Simulation summary

Crystal; Space group; Theory; Result
CoIr3Si4Zr2; #115; DFT-r2SCAN; "ħω_p 3.71 eV; r.m.s. Fermi speed 4.22 ×10⁵ m/s; figure of merit ρ_0λ 17.1 ×10⁻¹⁶ Ω m²; smallest principal plasma frequency 2.86 eV; maximum plasma energy ħω_p 4.06 eV; ρλ product along the best axis 14.8 ×10⁻¹⁶ Ω m²"
Pt3Rh; #123; DFT-r2SCAN; "ħω_p 7.34 eV; r.m.s. Fermi speed 5.08 ×10⁵ m/s; figure of merit ρ_0λ 5.40 ×10⁻¹⁶ Ω m²; smallest principal plasma frequency 6.75 eV; maximum plasma energy ħω_p 7.61 eV; ρλ product along the best axis 4.99 ×10⁻¹⁶ Ω m²"
Sc5Mg4Hf; P4/mmm; DFT-r2SCAN; "ħω_p 3.10 eV; r.m.s. Fermi speed 3.29 ×10⁵ m/s; figure of merit ρ_0λ 18.4 ×10⁻¹⁶ Ω m²; smallest principal plasma frequency 1.55 eV; maximum plasma energy ħω_p 3.64 eV; ρλ product along the best axis 13.6 ×10⁻¹⁶ Ω m²"
Mn3Rh4Sb; #139; DFT-r2SCAN; "ħω_p 3.46 eV; r.m.s. Fermi speed 5.71 ×10⁵ m/s; figure of merit ρ_0λ 26.2 ×10⁻¹⁶ Ω m²; smallest principal plasma frequency 3.30 eV; maximum plasma energy ħω_p 3.53 eV; ρλ product along the best axis 23.8 ×10⁻¹⁶ Ω m²"
CrMn3Rh12; #123; DFT-r2SCAN; "ħω_p 4.76 eV; r.m.s. Fermi speed 3.52 ×10⁵ m/s; figure of merit ρ_0λ 8.34 ×10⁻¹⁶ Ω m²; smallest principal plasma frequency 3.83 eV; maximum plasma energy ħω_p 5.16 eV; ρλ product along the best axis 7.19 ×10⁻¹⁶ Ω m²"
Fe3Ta; #225; DFT-r2SCAN; "ħω_p 5.34 eV; r.m.s. Fermi speed 4.95 ×10⁵ m/s; figure of merit ρ_0λ 8.95 ×10⁻¹⁶ Ω m²; transport spin polarisation 34 %"
GaPt2Si2; #194; DFT-r2SCAN; "ħω_p 6.45 eV; r.m.s. Fermi speed 9.82 ×10⁵ m/s; figure of merit ρ_0λ 11.9 ×10⁻¹⁶ Ω m²; smallest principal plasma frequency 4.45 eV; maximum plasma energy ħω_p 7.24 eV; ρλ product along the best axis 9.50 ×10⁻¹⁶ Ω m²"
IrPtTaV; #47; DFT-r2SCAN; "ħω_p 4.61 eV; r.m.s. Fermi speed 4.94 ×10⁵ m/s; figure of merit ρ_0λ 12.6 ×10⁻¹⁶ Ω m²; smallest principal plasma frequency 4.31 eV; maximum plasma energy ħω_p 5.05 eV; ρλ product along the best axis 11.1 ×10⁻¹⁶ Ω m²"
C3OSe4Y8; #166; DFT-r2SCAN; "ħω_p 3.43 eV; r.m.s. Fermi speed 5.87 ×10⁵ m/s; figure of merit ρ_0λ 25.6 ×10⁻¹⁶ Ω m²; smallest principal plasma frequency 2.92 eV; maximum plasma energy ħω_p 3.66 eV; ρλ product along the best axis 23.3 ×10⁻¹⁶ Ω m²"
YRhSn3; I4mm; DFT-r2SCAN; "ħω_p 3.43 eV; r.m.s. Fermi speed 5.96 ×10⁵ m/s; figure of merit ρ_0λ 26.1 ×10⁻¹⁶ Ω m²; smallest principal plasma frequency 3.41 eV; maximum plasma energy ħω_p 3.44 eV; ρλ product along the best axis 23.5 ×10⁻¹⁶ Ω m²"
BaGa9Ir2; #191; DFT-r2SCAN; "ħω_p 3.17 eV; r.m.s. Fermi speed 7.13 ×10⁵ m/s; figure of merit ρ_0λ 35.6 ×10⁻¹⁶ Ω m²; smallest principal plasma frequency 2.99 eV; maximum plasma energy ħω_p 3.52 eV; ρλ product along the best axis 30.3 ×10⁻¹⁶ Ω m²"
LaIn3; Pm-3m; DFT-r2SCAN; "ħω_p 5.81 eV; r.m.s. Fermi speed 7.94 ×10⁵ m/s; figure of merit ρ_0λ 12.6 ×10⁻¹⁶ Ω m²"
Y2Ni2Cu; Immm; DFT-r2SCAN; "ħω_p 3.48 eV; r.m.s. Fermi speed 3.86 ×10⁵ m/s; figure of merit ρ_0λ 16.7 ×10⁻¹⁶ Ω m²; smallest principal plasma frequency 2.71 eV; maximum plasma energy ħω_p 4.45 eV; ρλ product along the best axis 11.2 ×10⁻¹⁶ Ω m²"
Ca3SnZn2; #65; DFT-r2SCAN; "ħω_p 5.34 eV; r.m.s. Fermi speed 7.26 ×10⁵ m/s; figure of merit ρ_0λ 13.2 ×10⁻¹⁶ Ω m²; smallest principal plasma frequency 5.12 eV; maximum plasma energy ħω_p 5.74 eV; ρλ product along the best axis 11.7 ×10⁻¹⁶ Ω m²"
Gd5Sb3; P63/mcm; r2SCAN+rVV10; "ħω_p 2.07 eV; r.m.s. Fermi speed 3.20 ×10⁵ m/s; figure of merit ρ_0λ 42.9 ×10⁻¹⁶ Ω m²; smallest principal plasma frequency 1.59 eV; maximum plasma energy ħω_p 2.79 eV; ρλ product along the best axis 26.8 ×10⁻¹⁶ Ω m²"
CaGaAl; C2/m; DFT-r2SCAN; "ħω_p 3.28 eV; r.m.s. Fermi speed 5.75 ×10⁵ m/s; figure of merit ρ_0λ 27.6 ×10⁻¹⁶ Ω m²; smallest principal plasma frequency 2.64 eV; maximum plasma energy ħω_p 3.66 eV; ρλ product along the best axis 22.2 ×10⁻¹⁶ Ω m²"